Computed values

1. a free-standing (010) film of 6 cation layers cut from polar orthorhombic (Pca21) HfO2, polar axis c, at -3% biaxial strain, bare: one-shot HSE06 on r2SCAN+rVV10 orbitals and geometries (remark: not checked against measurements; the k-mesh can miss a band edge) electron affinity (from the bulk band edge, mean of both faces) 2.54 eV